- Ni-Au-Cu-In compound NiAuCu$_{3}$In (#187): DFT (PBEsol) theoretical E$_{gap}$ 0.00 eV
- Li2RaPbSe4 (I-42m): HSE06 hybrid DFT theoretical E$_{gap}$ 1.71 eV
- Co-Pt compound Co$_{3}$Pt (#139), under uniaxial strain of -3% in the [001] direction: DFT (PBEsol) theoretical E$_{gap}$ 0.00 eV
- ZrSi2 (Cmcm): HSE12s+SOC theoretical E$_{gap}$ 0.00 eV; vs observed: band gap = 0 eV (metallic, no gap)
- SrZrO3 (Pnma), -1.2% uniaxial strain along [100]: HSE06 hybrid DFT theoretical E$_{gap}$ 5.31 eV
- WMo$_{2}$S$_{2}$Se$_{4}$ (#8), -1.2% biaxial strain parallel to (001): rev-vdW-DF2 theoretical E$_{gap}$ 0.88 eV
- silver gallium sulfide AgGaS$_{2}$ (#156), under uniaxial strain of +3% in the [11$\bar{2}$0] direction: r2SCAN meta-GGA theoretical E$_{gap}$ 1.00 eV; vs observed: unstrained AgGaS2 (chalcopyrite, I-42d): band gap = 2.7 eV (298 K)
- Ta-Fe-Co compound Ta$_{5}$Fe$_{4}$Co (#123): r2SCAN meta-GGA theoretical E$_{gap}$ 0.00 eV
- Fe-Co-Mn compound Fe$_{2}$CoMn$_{3}$ (#10), pressure: 12 GPa: PBEsol+DMFT theoretical E$_{gap}$ 0.00 eV
- Mo-Au compound Mo$_{3}$Au$_{5}$ (#25), at the lattice parameters of Mo$_{3}$Pd$_{5}$: r2SCAN meta-GGA theoretical E$_{gap}$ 0.00 eV
- cesium cadmium zinc fluoride Cs$_{2}$CdZnF$_{6}$ (#123), P4/mmm atomic arrangement with 33% mixed pairs: RS-DDH theoretical E$_{gap}$ 7.35 eV
- W2MoSe6 (P-6m2), at 2 GPa: optB88-vdW theoretical E$_{gap}$ 0.94 eV
- WOBr$_{4}$ (#79), -1.5% biaxial strain parallel to (001): B3PW91 theoretical E$_{gap}$ 2.09 eV
- TaRu3 (Pmm2), on the lattice of CrRu3: LDA (VWN) theoretical E$_{gap}$ 0.00 eV
- barium chromium oxide Ba$_{3}$Cr$_{2}$O$_{8}$ (#166), +2.25% biaxial strain parallel to (10$\bar{1}$0): HSE06 hybrid DFT theoretical E$_{gap}$ 2.16 eV
- TiZrBi (P4/nmm), on the lattice of ScZrBi: r2SCAN meta-GGA theoretical E$_{gap}$ 0.00 eV
- Ag2PdAu9 (C2/m): HSE06 hybrid DFT theoretical E$_{gap}$ 0.00 eV
- InGa$_{4}$P$_{3}$Sb$_{2}$ (#44), +1.6% strain along [001], no Poisson relaxation: DFT (PBEsol) theoretical E$_{gap}$ 0.00 eV
- Cs2SiF6 (Fm-3m): PBE0@PBE theoretical E$_{gap}$ 10.27 eV
- indium bismuth selenide In$_{4}$Bi$_{2}$Se$_{9}$ (#2): B1WC theoretical E$_{gap}$ 1.28 eV
- CdAlGaS$_{2}$Te$_{2}$ (#5): HSE06@PBE theoretical E$_{gap}$ 1.97 eV
- ZrSnSe$_{2}$S$_{2}$ (#81): r2SCAN meta-GGA theoretical E$_{gap}$ 1.38 eV
- CH$_{4}$N$_{2}$Te (#18), pressure: 0.5 GPa: HSE06+D3 theoretical E$_{gap}$ 2.93 eV
- La-Ag-Al compound LaAg$_{3}$Al$_{2}$ (#191): HSE06 hybrid DFT theoretical E$_{gap}$ 0.00 eV